| crystal | space group | case | theory | result | observed |
|---|---|---|---|---|---|
| NiBe7B2 | I4/mmm | no spin | DFT-r2SCAN | density 2.95 g/cm³; cohesive energy 4.45 eV/atom; states at Fermi level 0.21 per eV per atom | - |
| Cs2NbOBr5 | I4mm | gap: G0W0 | the Bethe-Salpeter equation (on r2SCAN's bands) | binding energy of the lowest singlet exciton by the Bethe-Salpeter equation 1.347 eV; height of the first bright exciton above the lowest singlet 562 meV; separation of the lowest singlet from the first that isn't dark 0.000 meV; total oscillator strength of the first bright exciton 0.58 per nm³; best-polarised oscillator strength of the first bright exciton 0.9 per nm³; height of the lowest singlet exciton above the lowest triplet 129.2 meV | - |
| KCrVF₆ | Pmmm, #47 | - | r2SCAN+U | energy of formation -3.06 eV/atom | - |
| C15 LaAl₂ | - | - | DFT-r2SCAN | energy of formation -0.54 eV/atom | formation enthalpy = -36 kcal/mol (298 K) |
| Li₄MnNiN₂ | Pmma, #51 | - | DFT-r2SCAN | energy of formation -0.44 eV/atom | - |
| Ba₂CdAlSi₂ | Pmm2, #25 | - | DFT-r2SCAN | volume 29.0 Å³/atom | - |
| BaMn₂O(PO₄)₂ | C2, #5 | - | r2SCAN+U | volume 13.3 Å³/atom | - |
| Rb₂Cu₂ZrS₄ | C2/m, #12 | - | DFT-r2SCAN | density 4.35 g/cm³; energy above competing phases 4 meV/atom; cohesive energy 4.26 eV/atom | - |
| PdSnF₆ | I4/m, #87 | transition: Néel | r2SCAN linear response, mean field | mean-field Néel temperature by linear response 65 K | - |
| NaFe₂As₂ | I4/mmm, #139 | - | DFT-r2SCAN | density 4.85 g/cm³; energy above competing phases -11 meV/atom; cohesive energy 3.53 eV/atom | - |
| LiScBr₄ | P2/m, #10 | - | r2SCAN+rVV10 | net moment 0.00 μB/atom | - |
| Cs₂CeCl₆ | Fm-3m, #225 | - | r2SCAN+U | energy of formation -2.35 eV/atom | Cs2CeCl6 (phase not stated): formation enthalpy = -1974.1 kJ/mol (298 K) |
| Li₂YCuAs₂ | P3m1, #156 | - | DFT-PBE | density 5.18 g/cm³; energy above competing phases -9 meV/atom; cohesive energy 3.69 eV/atom; states at Fermi level 0.02 per eV per atom | - |
| CoAlSb₂Se₆ | Pmn2₁, #31 | - | DFT-HSE06 | theoretical least direct gap 1.63 eV | - |
| Co3GeSi2 | P21 | - | DFT-r2SCAN | energy of formation -0.31 eV/atom | - |
| RbVCl₃ | P6₃/mmc, #194 | double counting: following, kelvin: 600 | PBEsol+DMFT at 600 K | magnetic ions' share of the states at the poorer edge of the gap by DMFT, taken as 0 if there is no gap or a wide band sets it 87 % | - |